formula, space group, theory, result
NbRh2Zn, No. 59, r²SCAN, free-carrier plasma energy without interband screening 4.26 eV; smallest eigenvalue of the unscreened plasma frequency tensor 3.30 eV; lowest volume plasmon energy Ep 14.29 eV; opaque-surface solar absorptance α_sol 41 %; visible light transmission (VLT) through a 10 nm film 14 %; spectral width of the indefinite-permittivity range 0.00 eV
MgAg3Sn2, Cmcm, r²SCAN, imaginary dielectric function ε2 (interband only) at 0.5 eV 121; imaginary dielectric function ε2 (interband only) at 0.75 eV 85; imaginary dielectric function ε2 (interband only) at 1 eV 56; imaginary dielectric function ε2 (interband only) at 1.25 eV 44; imaginary dielectric function ε2 (interband only) at 1.5 eV 33; imaginary dielectric function ε2 (interband only) at 2 eV 20
CsScPuBr6, No. 149, r2SCAN+U, shortest Sc–Br bond length 2.70 Å; shortest Pu–Br bond length 2.97 Å; shortest Cs–Br bond length 3.64 Å
TaNi5Cu2, No. 139, r²SCAN, average net Bader charge per Ta atom 1.36 e; average net Bader charge per Ni atom -0.28 e; average net Bader charge per Cu atom 0.01 e
PtCu, P-6m2, r²SCAN, ΔEf -0.16 eV atom⁻¹
La2Ir5B4, No. 69, r²SCAN, density of states at the Fermi energy including spin-orbit interaction 0.28 per eV per atom; cohesion energy calculated with SO coupling 6.64 eV atom⁻¹
KCeSe2, No. 166, r2SCAN+rVV10, magnetic moment on the cerium atom 1.01 μ_B
TiMnSn, No. 194, r²SCAN, average net Bader charge per Ti atom 1.01 e; average net Bader charge per Mn atom -0.01 e; average net Bader charge per Sn atom -1.01 e
SrCaMnS3, No. 63, r2SCAN shifted to the HSE06 gap, direct optical absorption onset E_onset at 1 μm⁻¹ 3.48 eV; calculated onset–gap separation (E_onset − E_gap) 0.54 eV; direct optical absorption onset E_onset at 10 μm⁻¹ 3.61 eV; direct absorption coefficient at 589 nm 0.00 per μm; photovoltaic efficiency limit of a 0.5 μm film from direct optical transitions 1.4 %
ScHfNb, P4/nmm, r²SCAN, shear modulus 41.5 GPa; Young modulus 108 GPa; ν 0.30; mass per unit volume 8.07 g/cm3; bulk modulus 90.7 GPa; Ranganathan–Ostoja-Starzewski anisotropy index 0.41
LaSc3, No. 187, r²SCAN, free-carrier plasma energy without interband screening 2.62 eV; smallest eigenvalue of the unscreened plasma frequency tensor 1.25 eV; lowest volume plasmon energy Ep 11.87 eV; localised surface plasmon Q factor (−ε1/ε2) for 633 nm light 0.45; opaque-surface solar absorptance α_sol 36 %; visible light transmission (VLT) through a 10 nm film 23 %
HfNbTe4, No. 164, r2SCAN+rVV10, hafnium 5d density of states at the Fermi energy per eV per hafnium atom 0.42; niobium 4d density of states at the Fermi energy per eV per niobium atom 1.04; tellurium 5s density of states at the Fermi energy per eV per tellurium atom 0.008; tellurium 5p density of states at the Fermi energy per eV per tellurium atom 0.17